DFT results

We ran PET-MAD-S 1.6 (machine-learned potential) on ordered SrBiCuS2Te0.5Se0.5 (Amm2, no. 38) (remark: doubtful: the cell and its end members may not have kept one structure) and found that its energy of mixing ΔE_mix (reference states: SrBiCuS2Se and SrBiCuS2Te, both in space group Cmcm) is 5.316 meV/atom.